First-principles data

With optB88-vdW, we obtain for α-Ce₃Al an a-axis length of 6.744 angstrom and a unit-cell edge length c of 5.256 angstrom. As measured, it has a = 7.04, c = 5.451 Å (α, hexagonal).
With PBE+D3, we obtain for Nb (Im-3m) an a-axis length of 3.265 angstrom. Experimentally, it has a = 3.294 Å.